Simulation summary

Cu(100) slab, initially bare, with Cl surface coverage of 11.8 atoms per square nanometre, 1.01 nm² cell by r2SCAN+rVV10 (remark: a rebuilt layer, which a real surface needn't reach; from a provisional projection) → average ICOHP per intact Cu–Cu back bond before the surface is modified, for a lifted surface Cu that goes on to bind 3 added Cl -1.09 eV, ⟨ICOHP⟩ of intact backbonds to Cu after modification (lifted surface Cu bound to 3 added Cl) -0.56 eV